Simulation summary

Task: estimate the LAK on r2SCAN geometries result for an O atom (bonded to 2 In and 1 Ga; to 3 In and 1 Ga without the defect; 3.40 Å from the defect) at an O vacancy (charge +2; the missing O was bonded to 1 In, 2 Ga and 1 Zn; nearest metals Ga at 1.9 Å, Ga at 2.0 Å, Zn at 2.1 Å, In at 2.5 Å and Zn at 3.7 Å) in amorphous InGaZnO4 with a low mass density of 5.24 g cm⁻³ (remark: such values missed their lab check; a learned potential made the glass; includes a lasting rearrangement of the glass).
Answer: ¹⁷O QCC (C_Q) 4.50 MHz

Q: What does r2SCAN+rVV10 give for Si0.5Ge0.5(100)-(2×1) with one H per dimer atom, after substituting Br for 6.5 H per nm² (lateral cell area of 1.23 nm²) (remark: from a provisional projection; one random arrangement of the alloy)?
A: The mean ICOHP of the intact back bonds to Ge, Si before the modification (surface Ge bonded to 1 Br of the added atoms) is -5.16 eV and the mean ICOHP of the intact back bonds to Ge, Si after the modification (surface Ge bonded to 1 Br of the added atoms) is -5.06 eV.

Task: estimate the RPBE on rescaled r2SCAN geometries result for a free-standing 0.48 nm diameter [0001] nanowire of hexagonal MoP (space group P-6m2) (4-atom Mo2P2 repeat unit) (remark: not checked against measurements; partly reconstructed from the ideal cut).
Answer: formation energy per atom relative to the parent bulk crystal at 0 K 1.391 eV atom⁻¹ and (E − E_bulk)/A at 0 K (A the nominal surface area) 1.83 J m⁻²

Q: What does ωB97M-V/C-PCM//B3LYP-D4 give for the aqueous cleavage of the In-O bond of In(OH)2(H2O)-OIn(OH)2(H2O) (a cluster model of In2O3) by OH⁻ (3 further explicit waters, etchant at 1 mol/L, hydrolysis) (remark: this method missed its lab check; the change with temperature is unreliable; the metal has fewer neighbors than in many solids, so may react far more easily than its film; the metal may hold too few waters; ωB97M-V's barriers on metals are below measured ones; forms with a further bridge, which can be much lower, were left out)?
A: The log10(k_Eyring/s⁻¹) per bond at 80 °C with 1 mol/L etchant is 9.0.

Q: What does r2SCAN-D4//ωB97X-D3(BJ) give for the gas-phase dissociative electron attachment e⁻ + MoMeCl4 → MoCl4⁻ + CH3 (remark: not checked against measurements)?
A: The thermochemical threshold at 0 K is -1.55 eV.

Task: estimate the GGA-PBEsol result for polar orthorhombic (Pca21) ZrO2 with Yb on 6.25% of the cation sites and compensating vacancies on 1.56% of the O sites (stress-free, one quasi-random Zr30Yb2O63 cell, lowest unconstrained path found for polarization reversal in 32 formula units) (remark: not checked against measurements).
Answer: energy barrier for polarization reversal 26.4 meV per formula unit

Task: estimate the r2SCAN+rVV10 result for a free-standing (101) slab of tetragonal (P42/nmc) Hf0.5Zr0.5O2 with 5 cation layers (cations ordered in alternating Hf and Zr planes, 6 H2O added to each face of the 45 Å² surface cell, Miller indices for a 3.6 × 3.6 × 5.2 Å cell) (remark: not checked against measurements; some molecules are loosely bound and turn easily; sensitive to the arrangement of H).
Answer: average cation–OH bond length for OH coordinated to 3 cations on the higher-vacuum-level face 2.35 Å, average Bader charge of OH bonded to 3 cations on the surface with the higher vacuum level -0.72 e, mean Bader charge of H2O bound to no cations (at the face with the higher vacuum level) 0.00 e, average bond length of 1-fold cation-coordinated H2O at the termination with the higher vacuum level 2.49 Å and mean Bader charge on H2O coordinated to 1 cation on the higher-vacuum-level side -0.02 e

Task: estimate the r2SCAN meta-GGA result for an O atom (bonded to 2 Ga and 1 Zn at 1.85 to 1.91 Å) in amorphous Ga-Zn oxide (Ga:Zn = 5:1) (defect-free, quenched sample 2) (remark: such values missed their lab check; a learned potential made the glass).
Answer: ¹⁷O QCC (C_Q) 5.53 MHz and quadrupole asymmetry parameter η 0.39